the gas-phase protolysis Sn(CH3)4 + N2H4 → Sn(NH2NH)(CH3)3 + CH4 by r²SCAN-D4//ωB97X-D3(BJ) -> enthalpy change of the reaction at 298 K -26.7 kJ mol⁻¹